{"formula": "WCl5 adsorbed on the clean Mo(110) surface", "case": "molecular adsorbate, areal density 0.89 nm⁻²", "xc": "vdW-DF2", "remark": "at best metastable, as a reacted form is lower in r2SCAN+rVV10", "shortest bond length between an W atom of the adsorbate and an Mo atom of the surface [Å]": 2.63}